La3Au7Si4 (C2/m) | r2SCAN meta-GGA | interband imaginary permittivity ε″ at 0.5 eV 55 | interband imaginary permittivity ε″ at 0.75 eV 37 | interband imaginary permittivity ε″ at 1 eV 29 | interband imaginary permittivity ε″ at 1.25 eV 26 | interband imaginary permittivity ε″ at 1.5 eV 27 | interband imaginary permittivity ε″ at 2 eV 22
Sc2WRh5B2 (P4/mbm) | r2SCAN meta-GGA | interband imaginary permittivity ε″ at 0.5 eV 47 | interband imaginary permittivity ε″ at 0.75 eV 29 | interband imaginary permittivity ε″ at 1 eV 22 | interband imaginary permittivity ε″ at 1.25 eV 21 | interband imaginary permittivity ε″ at 1.5 eV 18 | interband imaginary permittivity ε″ at 2 eV 16
Ni2As3 (R-3c) | r2SCAN meta-GGA | interband imaginary permittivity ε″ at 3 eV 21 | interband imaginary permittivity ε″ at 5 eV 6.9
Zn3Ga8 (Pm-3m) | r2SCAN meta-GGA | interband imaginary permittivity ε″ at 3 eV 9.1 | interband imaginary permittivity ε″ at 5 eV 3.4
SnNb3Se6 (P6_322) | r2SCAN meta-GGA | interband imaginary permittivity ε″ at 0.5 eV 1.9 | interband imaginary permittivity ε″ at 0.75 eV 1.7 | interband imaginary permittivity ε″ at 1 eV 1.8 | interband imaginary permittivity ε″ at 1.25 eV 1.6 | interband imaginary permittivity ε″ at 1.5 eV 4.3 | interband imaginary permittivity ε″ at 2 eV 9.5
Y2Co3Ru (R-3m) | r2SCAN meta-GGA | interband imaginary permittivity ε″ at 3 eV 16 | interband imaginary permittivity ε″ at 5 eV 7.3
Zr2Rh4Pd2B (I4/mmm) | r2SCAN meta-GGA | interband imaginary permittivity ε″ at 3 eV 30 | interband imaginary permittivity ε″ at 5 eV 8.2
Fe3GaC (R-3m) | r2SCAN meta-GGA | interband imaginary permittivity ε″ at 3 eV 12 | interband imaginary permittivity ε″ at 5 eV 11
ScZrCS (P-3m1) | r2SCAN meta-GGA | interband imaginary permittivity ε″ at 0.5 eV 65 | interband imaginary permittivity ε″ at 0.75 eV 14 | interband imaginary permittivity ε″ at 1 eV 4.1 | interband imaginary permittivity ε″ at 1.25 eV 4.2 | interband imaginary permittivity ε″ at 1.5 eV 8.2 | interband imaginary permittivity ε″ at 2 eV 9.6
Ba2PdCu3Sn4 (P-4m2) | r2SCAN meta-GGA | interband imaginary permittivity ε″ at 3 eV 9.5 | interband imaginary permittivity ε″ at 5 eV 6.0
Sc8CoZn3 (P6_3mc) | r2SCAN meta-GGA | interband imaginary permittivity ε″ at 0.5 eV 37 | interband imaginary permittivity ε″ at 0.75 eV 30 | interband imaginary permittivity ε″ at 1 eV 32 | interband imaginary permittivity ε″ at 1.25 eV 27 | interband imaginary permittivity ε″ at 1.5 eV 28 | interband imaginary permittivity ε″ at 2 eV 17
Cr2CoNi9 (P4/mmm) | r2SCAN meta-GGA | interband imaginary permittivity ε″ at 3 eV 16 | interband imaginary permittivity ε″ at 5 eV 5.8
HoMoC2 (Pnma) | r2SCAN meta-GGA | interband imaginary permittivity ε″ at 3 eV 14 | interband imaginary permittivity ε″ at 5 eV 9.3
TiCu4ZnAl2 (I4_1/amd) | r2SCAN meta-GGA | interband imaginary permittivity ε″ at 3 eV 16 | interband imaginary permittivity ε″ at 5 eV 9.6
La3Pt2Sn4 (C2/m) | r2SCAN meta-GGA | interband imaginary permittivity ε″ at 0.5 eV 42 | interband imaginary permittivity ε″ at 0.75 eV 35 | interband imaginary permittivity ε″ at 1 eV 29 | interband imaginary permittivity ε″ at 1.25 eV 21 | interband imaginary permittivity ε″ at 1.5 eV 20 | interband imaginary permittivity ε″ at 2 eV 19
Rh2Sb (Fm-3m) | r2SCAN meta-GGA | interband imaginary permittivity ε″ at 0.5 eV 15 | interband imaginary permittivity ε″ at 0.75 eV 18 | interband imaginary permittivity ε″ at 1 eV 17 | interband imaginary permittivity ε″ at 1.25 eV 17 | interband imaginary permittivity ε″ at 1.5 eV 20 | interband imaginary permittivity ε″ at 2 eV 19
CaCdGe (P-62m) | r2SCAN meta-GGA | interband imaginary permittivity ε″ at 0.5 eV 3.5 | interband imaginary permittivity ε″ at 0.75 eV 3.9 | interband imaginary permittivity ε″ at 1 eV 8.1 | interband imaginary permittivity ε″ at 1.25 eV 10 | interband imaginary permittivity ε″ at 1.5 eV 21 | interband imaginary permittivity ε″ at 2 eV 36
Hf2RuIr (Cmcm) | r2SCAN meta-GGA | interband imaginary permittivity ε″ at 3 eV 17 | interband imaginary permittivity ε″ at 5 eV 15
Hf4NiGa (I422) | r2SCAN meta-GGA | interband imaginary permittivity ε″ at 3 eV 14 | interband imaginary permittivity ε″ at 5 eV 6.5
YScSb (I4/mmm) | r2SCAN+rVV10 | interband imaginary permittivity ε″ at 0.5 eV 16 | interband imaginary permittivity ε″ at 0.75 eV 14 | interband imaginary permittivity ε″ at 1 eV 20 | interband imaginary permittivity ε″ at 1.25 eV 18 | interband imaginary permittivity ε″ at 1.5 eV 13 | interband imaginary permittivity ε″ at 2 eV 7.7
Heusler Fe2VGa | r2SCAN meta-GGA | interband imaginary permittivity ε″ at 3 eV 21 | interband imaginary permittivity ε″ at 5 eV 8.3
CaCuAl6 (P4/mmm) | r2SCAN meta-GGA | interband imaginary permittivity ε″ at 0.5 eV 41 | interband imaginary permittivity ε″ at 0.75 eV 41 | interband imaginary permittivity ε″ at 1 eV 33 | interband imaginary permittivity ε″ at 1.25 eV 25 | interband imaginary permittivity ε″ at 1.5 eV 26 | interband imaginary permittivity ε″ at 2 eV 28
Mg3WRh4 (P4/mmm) | r2SCAN meta-GGA | interband imaginary permittivity ε″ at 3 eV 13 | interband imaginary permittivity ε″ at 5 eV 8.1
Y12Ni5In (Immm) | r2SCAN meta-GGA | interband imaginary permittivity ε″ at 3 eV 12 | interband imaginary permittivity ε″ at 5 eV 5.8
La4Pd12Cu (Im-3m) | r2SCAN meta-GGA | interband imaginary permittivity ε″ at 0.5 eV 21 | interband imaginary permittivity ε″ at 0.75 eV 13 | interband imaginary permittivity ε″ at 1 eV 6.6 | interband imaginary permittivity ε″ at 1.25 eV 11 | interband imaginary permittivity ε″ at 1.5 eV 16 | interband imaginary permittivity ε″ at 2 eV 16
VCo9Al2 (P4/mmm) | r2SCAN meta-GGA | interband imaginary permittivity ε″ at 0.5 eV 55 | interband imaginary permittivity ε″ at 0.75 eV 61 | interband imaginary permittivity ε″ at 1 eV 53 | interband imaginary permittivity ε″ at 1.25 eV 52 | interband imaginary permittivity ε″ at 1.5 eV 40 | interband imaginary permittivity ε″ at 2 eV 24
La3HfP4 (Cmmm) | r2SCAN meta-GGA | interband imaginary permittivity ε″ at 0.5 eV 3.2 | interband imaginary permittivity ε″ at 0.75 eV 0.74 | interband imaginary permittivity ε″ at 1 eV 0.49 | interband imaginary permittivity ε″ at 1.25 eV 2.2 | interband imaginary permittivity ε″ at 1.5 eV 6.4 | interband imaginary permittivity ε″ at 2 eV 8.5
La2Cu2Si3 (Cmcm) | r2SCAN meta-GGA | interband imaginary permittivity ε″ at 0.5 eV 39 | interband imaginary permittivity ε″ at 0.75 eV 29 | interband imaginary permittivity ε″ at 1 eV 21 | interband imaginary permittivity ε″ at 1.25 eV 22 | interband imaginary permittivity ε″ at 1.5 eV 21 | interband imaginary permittivity ε″ at 2 eV 24
Sc3SnSe2 (Immm) | r2SCAN meta-GGA | interband imaginary permittivity ε″ at 0.5 eV 14 | interband imaginary permittivity ε″ at 0.75 eV 10 | interband imaginary permittivity ε″ at 1 eV 9.3 | interband imaginary permittivity ε″ at 1.25 eV 9.5 | interband imaginary permittivity ε″ at 1.5 eV 11 | interband imaginary permittivity ε″ at 2 eV 13
MgRh2PdB (P4/mmm) | r2SCAN meta-GGA | interband imaginary permittivity ε″ at 3 eV 12 | interband imaginary permittivity ε″ at 5 eV 5.3
Pt2AlSn (P2_1/m) | r2SCAN meta-GGA | interband imaginary permittivity ε″ at 0.5 eV 46 | interband imaginary permittivity ε″ at 0.75 eV 38 | interband imaginary permittivity ε″ at 1 eV 23 | interband imaginary permittivity ε″ at 1.25 eV 19 | interband imaginary permittivity ε″ at 1.5 eV 17 | interband imaginary permittivity ε″ at 2 eV 12
B2 SmRh | r2SCAN meta-GGA | interband imaginary permittivity ε″ at 0.5 eV 72 | interband imaginary permittivity ε″ at 0.75 eV 46 | interband imaginary permittivity ε″ at 1 eV 31 | interband imaginary permittivity ε″ at 1.25 eV 23 | interband imaginary permittivity ε″ at 1.5 eV 18 | interband imaginary permittivity ε″ at 2 eV 13